DFT results

## Mg4AsI5 (I4/mmm)
vdW-DF-C09 results
mean electron mass: 0.32 m_e

## AlInO3 (R3c), +4.5% (0001) biaxial strain, out-of-plane dimension fixed
DFT (PBE) results
mean electron mass: 0.22 m_e

## LaCsP2O7 (P4/mmm)
r2SCAN+rVV10 results
density of states within about 0.4 eV of the Fermi level: 0.044 states/eV per atom

## Nb2Zr2HfN5 (I4mm), keeping the HfTa2Nb2N5 lattice
DFT (PBEsol) results
mean distance to the nearest neighbour: 2.185 Å
mean distance from the Zr site to its 6 nearest neighbours: 2.207 Å

## Zn3Al2Ge3N8 (Cmm2)
SevenNet-0 (machine-learned potential) results
volume: 11.7 Å³/atom

## SnGeO3 (C2/c)
MACE-MPA-0 (machine-learned potential) results
shear modulus (Hill average): 30.61 GPa
Young's modulus (Hill average): 77.11 GPa
Poisson's ratio (Hill average): 0.260
longitudinal speed of sound in a polycrystal: 4.291 km/s
transverse speed of sound in a polycrystal: 2.446 km/s
elastic Debye temperature: 324.4 K

## ZnMnH4 (Cmmm)
DFT (PBE) results
energy of formation: 0.24 eV/atom

## SnGe (F-43m), at 3 GPa
DFT (LDA) results
calculated band gap: 0.00 eV

## Ca2BaP2 (Cmc21)
MACE-MPA-0 (machine-learned potential) results
bulk modulus: 40 GPa

## Mo (Im-3m)
DFT (PBEsol) results
density of states within about 0.2 eV of the Fermi level: 0.620 states/eV per atom
mean Fermi velocity: 7.937 10⁵ m/s
shear modulus (Hill average): 124.8 GPa
Young's modulus (Hill average): 326.0 GPa
elastic constant C11: 492.2 GPa
elastic constant C12: 173.8 GPa
measured: shear modulus 122 GPa (298 K), Young's modulus 325 GPa (bcc), C11 460 GPa (single crystal, 293 K, ultrasonic), C12 176 GPa (bcc)

## MgZnGe2O6 (R3), -1% biaxial strain in the (0001) plane
DFT (PBEsol) results
volume: 9.7 Å³/atom

## K2HI (P4/mmm), under an applied pressure of 1 GPa
DFT (PBE) results
mean electron mass: 0.47 m_e